Simulation summary

luzonite Ga₃AlAs₄, substitutional cobalt on the gallium site, chemically ordered alloy / r²SCAN (remark: this charge state isn't settled) / closest cobalt–arsenic distance, charge state 0: 2.35 Å / off-center displacement of Co (charge state 0): 0.00 Å